Computed values

- alpha-TiPt, (110) slab, 8.2 Å slab: PBEsol surface energy 2.2 J/m2
- hexagonal MgGdAg (P-62m, hexagonal), (10-10) slab, 6.6 Å slab: HSE06 (remark: not the ground state; doubtful: the result may have an error that comes from the set-up or the analysis) largest spin moment on one atom 7.551 μB
- Cd3Se2Te (Imm2), (010) surface, 6.6 Å film: r2SCAN calculated band gap 1.6 eV
- ZrAu2 (I4/mmm), (110) surface, 5.0 Å film: LDA calculated band gap 0.0 eV